Calculated properties

Formula; Symmetry; Case; Theory; Remark; Result
Nb4V2C3; -; (10-10)-oriented film, film thickness ca. 9 Å, Miller–Bravais indices {11-20} in the hexagonal parent, Hf substitution at the outermost Nb positions; PBEsol+DMFT; -; "largest paramagnetic-state d-shell local moment at long times 0.390 μ_B; largest unscreened (instantaneous) d-shell local moment 1.872 μ_B; QP mass enhancement 1.165"
Ir3Co; P-6m2, No. 187; (11-20) slab, 4.0-Å-thick slab; PBEsol+DMFT; -; "largest paramagnetic-state d-shell local moment at long times 1.197 μ_B; largest unscreened (instantaneous) d-shell local moment 1.764 μ_B; QP mass enhancement 1.758"
IrCoGe4; P4/mmm, No. 123; (101) slab, 6.6-Å-thick slab; PBEsol+DMFT; -; "largest paramagnetic-state d-shell local moment at long times 0.155 μ_B; largest unscreened (instantaneous) d-shell local moment 1.371 μ_B; QP mass enhancement 1.130"
TaRuPt4; F-43m, No. 216; -; PBEsol+DMFT; -; "largest paramagnetic-state d-shell local moment at long times 0.747 μ_B; largest unscreened (instantaneous) d-shell local moment 1.706 μ_B; QP mass enhancement 1.588"
Ru6RhAl7; P4/mmm, No. 123; -; PBEsol+DMFT; -; "largest paramagnetic-state d-shell local moment at long times 0.134 μ_B; largest unscreened (instantaneous) d-shell local moment 1.407 μ_B"
HfMnIr2; Fm-3m; -; PBEsol+DMFT; -; "largest paramagnetic-state d-shell local moment at long times 4.018 μ_B; largest unscreened (instantaneous) d-shell local moment 4.110 μ_B"
CrPS3Te; C2/m; sheet, 1 layer; PBEsol+DMFT; -; "largest paramagnetic-state d-shell local moment at long times 3.174 μ_B; largest unscreened (instantaneous) d-shell local moment 3.387 μ_B"
1T-VS2; P-3m1; In substituting for V, 1 in 9; PBEsol+DMFT; -; "largest paramagnetic-state d-shell local moment at long times 0.670 μ_B; largest unscreened (instantaneous) d-shell local moment 1.928 μ_B"
FeAlGe; I4mm, No. 107; Al_{Fe}^{×} center, calculated in a cell of 27 atoms; PBEsol+DMFT; -; "largest paramagnetic-state d-shell local moment at long times 0.722 μ_B; largest unscreened (instantaneous) d-shell local moment 1.779 μ_B"
rutile MoO2; -; (110) slab, 3.5-Å-thick slab; PBEsol+DMFT; -; "largest paramagnetic-state d-shell local moment at long times 1.747 μ_B; largest unscreened (instantaneous) d-shell local moment 2.344 μ_B"
Pb2RuBiO6; P2_1/c, No. 14; (001) slab, 12.5-Å-thick slab; PBEsol+DMFT; not the ground state; "largest paramagnetic-state d-shell local moment at long times 2.398 μ_B; largest unscreened (instantaneous) d-shell local moment 2.703 μ_B"
Hf2NiZnN; P4/nmm, No. 129; -; PBEsol+DMFT; -; "largest paramagnetic-state d-shell local moment at long times 0.037 μ_B; largest unscreened (instantaneous) d-shell local moment 1.009 μ_B; QP mass enhancement 1.072"
TiAgIn; C2/m, No. 12; -; PBEsol+DMFT; -; "largest paramagnetic-state d-shell local moment at long times 0.616 μ_B; largest unscreened (instantaneous) d-shell local moment 1.745 μ_B; QP mass enhancement 1.644"
GdNi7O12; Im-3, No. 204; Zn_{Ni} center (6-fold site), 1 in every 14 substituted; PBEsol+DMFT; -; "largest paramagnetic-state d-shell local moment at long times 1.091 μ_B; largest unscreened (instantaneous) d-shell local moment 1.414 μ_B"
4H-Ag; P6_3/mmc, No. 194; Mo_{Ag} center (site 1 of 2), 1 in every 36 substituted; PBEsol+DMFT; -; "largest paramagnetic-state d-shell local moment at long times 2.507 μ_B; largest unscreened (instantaneous) d-shell local moment 2.978 μ_B"
Fe; -; (0001)-oriented film, t ≈ 8 Å, outermost Fe atoms replaced with Ag; PBEsol+DMFT; -; "largest paramagnetic-state d-shell local moment at long times 0.758 μ_B; largest unscreened (instantaneous) d-shell local moment 1.959 μ_B; QP mass enhancement 1.934"